Computed values

We ran HLE17 on AuGa4Sb (gold gallium antimonide) [R-3m] and found that its density of states N(E) averaged over approximately EF ± 0.2 eV is 0.416 states/eV per atom.

When CdAl2HfO6 (cadmium aluminum hafnium oxide) [P-6m2] is calculated with DFT (r2SCAN), the density of states N(E) averaged over approximately EF ± 0.2 eV is 0.089 states/eV per atom.

When the Ti-Nb compound TiNb4 [C2/m] is calculated with vdW-DF-cx, the density of states N(E) averaged over approximately EF ± 0.2 eV is 1.459 states/eV per atom.

We ran r2SCAN+rVV10+SOC on NbS [P-6m2] (-1% biaxial strain in the (10-10) plane) and found that its density of states N(E) averaged over approximately EF ± 0.2 eV is 0.581 states/eV per atom, its avg. Fermi velocity vF is 5.898 10⁵ m/s, its strain energy is 3.786 meV/atom and its mean biaxial stress (tension positive) is -3.917 GPa.

We ran DFT (r2SCAN) on the Os-Fe-Ga compound Os4FeGa5 [P4/mmm] (+1.6% biaxial strain in the (110) plane, other dimensions held) and found that its density of states N(E) averaged over approximately EF ± 0.2 eV is 0.675 states/eV per atom, its spin polarization P close to the Fermi level is -15.01 % and its largest atomic spin magnetic moment is 2.352 Bohr magnetons.

When the Pd-Ag compound Pd4Ag5 [C2/m] (-1.5% biaxial strain in the (001) plane) is calculated with DFT (LDA), the density of states N(E) averaged over approximately EF ± 0.2 eV is 0.338 states/eV per atom.

We ran GAM on the Ni-Fe compound Ni3Fe4 [I4/mmm] and found that its density of states N(E) averaged over approximately EF ± 0.2 eV is 0.981 states/eV per atom, its spin polarization P close to the Fermi level is -71.59 % and its largest atomic spin magnetic moment is 2.862 Bohr magnetons.

We ran DFT (r2SCAN) on V3WCN2 [Imm2] (-1.2% biaxial strain in the (010) plane) and found that its density of states N(E) averaged over approximately EF ± 0.2 eV is 0.538 states/eV per atom, its strain energy is 7.307 meV/atom and its mean biaxial stress (tension positive) is -9.867 GPa.

We ran hybrid DFT (HSE06) on AlBiS (aluminum bismuth sulfide) [Cmc21] (-3% biaxial strain in the (001) plane, other dimensions held) and found that its density of states N(E) averaged over approximately EF ± 0.2 eV is 0.126 states/eV per atom.

We ran DFT (r2SCAN) on the Y-Zn-In compound YZn4In [Cmmm] and found that its density of states N(E) averaged over approximately EF ± 0.2 eV is 0.281 states/eV per atom.

When the V-Ru compound V5Ru3 [P4/mmm] is calculated with WC, the density of states N(E) averaged over approximately EF ± 0.2 eV is 1.102 states/eV per atom.

We ran DFT-PBEsol on hexagonal close-packed lithium (remark: doubtful) and found that its density of states N(E) averaged over approximately EF ± 0.2 eV is 0.491 states/eV per atom, its shear sound speed (polycrystalline) is 3.172 km/s and its θD from the mean sound velocity is 387.9 K. In the lab, it shows a Debye temperature of 355 K (hcp, calorimetric, low-temperature limit). In the lab, Li (β (bcc, A2), Im-3m) shows a transverse speed of sound of 2820 m/s.

We ran HSE12s on the Nb-Ru-Al compound NbRu2Al3 [P4/mmm] and found that its density of states N(E) averaged over approximately EF ± 0.2 eV is 0.321 states/eV per atom.

When the Pt-Cu compound Pt7Cu [Fm-3m] (+3% biaxial strain in the (001) plane, other dimensions held) is calculated with optB88-vdW, the density of states N(E) averaged over approximately EF ± 0.2 eV is 1.401 states/eV per atom.

When Bi2Te3-type indium(III) telluride [R-3m] (+1.5% uniaxial strain along [11-20]) is calculated with HSE06+D3(BJ), the density of states N(E) averaged over approximately EF ± 0.2 eV is 0.171 states/eV per atom, the strain energy is 1.305 meV/atom and the tension-positive uniaxial stress is 0.943 GPa.

When MnCu4ZnInGa [P4/mmm] is calculated with TM, the density of states N(E) averaged over approximately EF ± 0.2 eV is 0.354 states/eV per atom, the spin polarization P close to the Fermi level is -21.87 % and the largest atomic spin magnetic moment is 3.426 Bohr magnetons.

When TaTiW4 [C2/m] is calculated with WC, the density of states N(E) averaged over approximately EF ± 0.2 eV is 0.667 states/eV per atom.

We ran DFT (r2SCAN) on CoPt7 [Fm-3m] (remark: doubtful) and found that its density of states N(E) averaged over approximately EF ± 0.2 eV is 0.970 states/eV per atom.

We ran DFT (LDA) on Nb3Sb2 (niobium antimonide) [R-3m] (at 2 GPa) and found that its density of states N(E) averaged over approximately EF ± 0.2 eV is 0.699 states/eV per atom.

When the Ag-Sn compound Ag4Sn [C2/m] (+2.4% biaxial strain in the (100) plane) is calculated with GAM, the density of states N(E) averaged over approximately EF ± 0.2 eV is 0.285 states/eV per atom.

We ran hybrid DFT (HSE06) on the Ba-Au-Bi compound BaAu4Bi4 [I4/m] (on the lattice of CaAu4Bi4) and found that its density of states N(E) averaged over approximately EF ± 0.2 eV is 0.292 states/eV per atom.

When the Ti-Co-Cu compound TiCo4Cu [F-43m] is calculated with DFT (r2SCAN) (remark: doubtful), the density of states N(E) averaged over approximately EF ± 0.2 eV is 0.959 states/eV per atom, the spin polarization P close to the Fermi level is -53.02 %, the VRH shear modulus G is 65.50 GPa, the Young's modulus (Voigt–Reuss–Hill average) is 174.9 GPa, the elastic constant C11 is 240.7 GPa and the elastic constant C12 is 144.8 GPa.

When UReB3 (uranium rhenium boride) [P63/mmc] (+2.4% uniaxial strain along [11-20]) is calculated with optB86b-vdW, the density of states N(E) averaged over approximately EF ± 0.2 eV is 0.768 states/eV per atom, the strain energy is 10.02 meV/atom and the tension-positive uniaxial stress is 11.62 GPa.

We ran vdW-DF-C09 on the Y-Cu-Au-Zn compound Y4CuAuZn2 [Pmm2] (on the lattice of Y4CdAuZn2) and found that its density of states N(E) averaged over approximately EF ± 0.2 eV is 0.732 states/eV per atom.

When TiMnSb (titanium manganese antimonide) [P4/nmm] (+2.25% shear strain between [001] and [100]) is calculated with DFT (LDA), the density of states N(E) averaged over approximately EF ± 0.2 eV is 0.535 states/eV per atom.

When A15 Nb3Au (-0.75% uniaxial strain along [001]) is calculated with rMS-RPBEl, the density of states N(E) averaged over approximately EF ± 0.2 eV is 1.454 states/eV per atom.

When Ir5CoAl4 [P4/mmm] is calculated with DFT (LDA), the density of states N(E) averaged over approximately EF ± 0.2 eV is 0.538 states/eV per atom, the spin polarization P close to the Fermi level is -59.32 % and the largest atomic spin magnetic moment is 1.856 Bohr magnetons.

We ran hybrid DFT (HSE06) on the Re-Ir compound ReIr3 [P63/mmc] (remark: doubtful) and found that its density of states N(E) averaged over approximately EF ± 0.2 eV is 0.789 states/eV per atom.

We ran DFT (r2SCAN) on aluminum monoselenide [Fm-3m] and found that its density of states N(E) averaged over approximately EF ± 0.2 eV is 0.436 states/eV per atom and its avg. Fermi velocity vF is 8.575 10⁵ m/s.

When the Ca-Ir-In compound Ca2Ir2In [Immm] is calculated with OFR2, the density of states N(E) averaged over approximately EF ± 0.2 eV is 0.459 states/eV per atom.

When TaSn2S6 [C2/m] is calculated with MS-PBEl, the density of states N(E) averaged over approximately EF ± 0.2 eV is 0.179 states/eV per atom.

We ran hybrid DFT (HSE06) on the Ag-Bi compound Ag7Bi3 [C2/m] and found that its density of states N(E) averaged over approximately EF ± 0.2 eV is 0.304 states/eV per atom.